CH* decomposition to C* and H* over nitrogen-covered Ir(111) (3.9 N adatoms per nm²), in-plane cell area 1.03 nm² by optB88-vdW//rev-vdW-DF2 (remark: not checked against measurements) -> reaction energy (each species adsorbed separately) 0.75 eV
4H-silicon carbide [P6$_{3}$mc], yttrium-on-silicon substitution ($\mathrm{Y_{Si}}$), 1×10²⁰ neutral defects per cm³ on Si k sites of the 4H polytype, 1 unpaired electron each by HSE06 (partly with r²SCAN force constants) + T-matrix and Boltzmann transport (remark: the same calculation in r2SCAN missed its lab check; leaves out scattering by the defect's spin or reorientation; rough, as its electronic state depends on the k-points) -> mean phonon-defect scattering rate from the force-constant change alone (2 THz) 1.1 ns⁻¹, mean phonon-defect scattering rate from the force-constant change alone (3 THz) 8.3 ns⁻¹, mean phonon-defect scattering rate from the force-constant change alone (4 THz) 100 ns⁻¹, mean phonon-defect scattering rate from the force-constant change alone (6 THz) 190 ns⁻¹, mean phonon-defect scattering rate from the force-constant change alone (8 THz) 120 ns⁻¹, mean phonon-defect scattering rate from the force-constant change alone (12 THz) 78 ns⁻¹
single Cl atom on free-standing monolayer 1H-WS$_{2}$ with two S vacancies, one per face, as close together as possible, in the landing configuration by RPBE-D3(0) on r²SCAN+rVV10 geometries -> net spin moment 1 μB
Si(001)–SiO$_{2}$ interface model 3, Si atom (bonded to 4 Si at 2.45 to 2.50 Å; 1.7 Å from the defect's centre; 3.4 Å into the Si from the interface) at a Si vacancy with added H (charge -1; 3.0 Å into the Si from the interface) in a stack by r²SCAN ΔSCF on HSE06 geometries (remark: atoms' shifts narrowly missed their lab check; one small model of the interface; atoms move off their sites; the frozen core made Si's shifts 12% too large in test molecules) -> core-level Si 2p binding-energy shift (relative to the same atom without the defect) -0.23 eV
the aqueous cleavage of the Al-O bond of AlCl2(H2O)-OAl(OH)2(H2O) (a cluster model of Al2O3) by OH⁻, 3 further explicit waters, etchant at 1 mol/L, hydrolysis by PBE0-D3(BJ)/SMD//B3LYP-D4 (remark: this method missed its lab check; the metal has fewer neighbors than in many solids, so may react far more easily than its film; the metal may hold too few waters; ωB97M-V's barriers on metals are below measured ones; forms with a further bridge, which can be much lower, were left out) -> Gibbs energy barrier at 25 °C (largest rise from the reactants or any minimum reached first) 16.0 kJ/mol, log10 of the Eyring rate per bond in s⁻¹ (25 °C, 1 mol/L of etchant) 10.0
interstitial O near the interface of amorphous HfO2 on amorphous SiO2, 6.0 Å into the amorphous HfO2 from interface 1, bonded to 2 O at charge +2, bonded to 3 Hf at charge -2, Fermi level at the VBM of amorphous HfO2, against O2 molecules by DFT-r2SCAN (remark: one site in one model; includes a wider rearrangement of the stack; the defect moves or rebonds away from this site; not converged with the cell's size; its depth differs with its charge; not checked against measurements) -> formation energy (charge -1) 1.52 eV, formation energy (charge -2) 2.03 eV
non-crystalline Ga-Zn oxide of metal composition Ga:Zn = 1:5, O atom (neighbours Ga at 1.83 Å (which has 4 O), Zn at 1.92 Å (4 O), Zn at 2.03 Å (4 O), Zn at 2.14 Å (3 O); 2.46 Å from the defect) at an O vacancy (charge 0; the missing O was bonded to 1 Ga and 2 Zn; nearest metals Zn at 1.6 Å, Zn at 1.6 Å, Ga at 2.4 Å, Zn at 2.7 Å and Zn at 2.8 Å) by LAK with a full core hole on r²SCAN geometries (remark: such values missed their lab check; a learned potential made the glass) -> shift of the onset of the O K-edge absorption (relative to the same atom without the defect) -0.30 eV, shift of the centroid of the O K-edge absorption (relative to the same atom without the defect) -0.17 eV
zinc-blende InP [F-43m], N on P's site next to interstitial H, charge 0, spin 1/2, about C3v symmetry, nucleus: P with 4 In at 2.55 to 2.56 Å, 6.34 Å from the atom with the most spin, mean of 3 alike by PBEsol on HSE06 geometries (remark: the isotropic part lacks core polarization; in a test radical the isotropic part was over 25% off the all-electron value) -> isotropic ³¹P hyperfine coupling a 58.2 MHz, axial ³¹P hyperfine coupling b (A∥ = a + 2b) 5.23 MHz
amorphous Ta$_{2}$O$_{5}$ with a surface OH density of 4.7 nm⁻², Cl atom (in CH3AlCl; bonded to Al; accepting an H bond from O) of the adsorbed product of the step O-H* + AlMe2Cl → O-AlMeCl* + CH4, adsorbate coverage of 0.79 per nm² by PBEsol ΔSCF on r²SCAN+rVV10 geometries (remark: not checked against measurements; one small patch, and a learned potential made the glass; the surface is metastable, as it has a lower form; the product may have lower forms) -> core-level Cl 2p3/2 binding-energy shift (relative to Cl bonded to Al in gaseous AlMe2Cl) -2.28 eV
cubic diamond (carbon), substitutional barium ($\mathrm{Ba_{C}}$), -2 charge state, 1 × 10²⁰ defects per cm³, excluding phonon scattering by free carriers by PBEsol (partly with r²SCAN force constants) + T-matrix and Boltzmann transport (remark: the same calculation in r2SCAN missed its lab check on dopants that give free carriers; from a small supercell, whose images affect the defect strongly) -> mean phonon-defect scattering rate from the mass change alone (4 THz) 11 ns⁻¹, mean phonon-defect scattering rate from the mass change alone (6 THz) 340 ns⁻¹, mean phonon-defect scattering rate from the mass change alone (8 THz) 530 ns⁻¹, mean phonon-defect scattering rate from the mass change alone (12 THz) 86 ns⁻¹, mean phonon-defect scattering rate from the mass change alone (16 THz) 57 ns⁻¹, mean phonon-defect scattering rate from the mass change alone (24 THz) 80 ns⁻¹
H2 adsorbed on Rh(111) precovered with 2.5 (MeCp) per nm², 1.57 nm² cell by r²SCAN+rVV10//rev-vdW-DF2 (remark: the same calculation in rev-vdW-DF2 missed its lab check on clean surfaces; an adsorbed state may be short-lived; only a state on top of the layer, and a chemisorbed one may have been missed; it may split as it lands; the slab's lower magnetic state isn't used) -> adsorption energy (negative if bound) -0.06 eV
hexagonal ruthenium (Ru) [P6$_{3}$/mmc], randomly distributed S_Ru substitutional defects, 12.0 defects per 100 lattice sites by r²SCAN on PBEsol geometries (remark: many defects may have changed form on relaxing) -> rough share of the projected density of states at the Fermi level (on Ru) 98 %, rough share of the projected density of states at the Fermi level (on S) 2 %
hydrogen interstitial (H_i) in a-In-Sn-Zn-O with In:Sn:Zn = 3:1:2, defect charge -1, H bridging Zn and In at 1.79 and 1.80 Å respectively, H to nearest O 2.46 Å by DFT-r2SCAN (remark: a learned potential made the glass; this method's wavenumbers just missed their lab check) -> highest harmonic wavenumber of H 1542 cm-1, Bader charge of H -0.42 e
polar orthorhombic (Pca21) HfO2 with Sn on 6.25% of the cation sites, (111) film at 0% biaxial strain, one quasi-random Hf30Sn2O64 cell, lowest unconstrained path found for polarization reversal in 32 formula units by DFT-PBEsol (remark: not checked against measurements) -> switching barrier 51.7 meV per formula unit
gaseous AsMe2(NEt2), name: (diethylamino)dimethylarsine by ωB97X-D3(BJ) -> Hirshfeld charge on the As atom 0.22 e, least positive Hirshfeld charge on one methyl ligand -0.06 e, most positive Hirshfeld charge on one methyl ligand -0.05 e, Hirshfeld charge on the diethylamido ligand -0.11 e
monoclinic hafnium oxide, lanthanum–fluorine defect pair ($\mathrm{La_{Hf}}$–$\mathrm{F_{O}}$), most stable configuration of each charge state by DD-r²SCAN (remark: not checked against measurements) -> lowest principal value of the elastic dipole (positive if it expands the crystal) (charge -2, Fermi level at the valence band top) 16.3 eV, middle principal value of the elastic dipole (positive if it expands the crystal) (charge -2, Fermi level at the valence band top) 20.7 eV, highest principal value of the elastic dipole (positive if it expands the crystal) (charge -2, Fermi level at the valence band top) 27.2 eV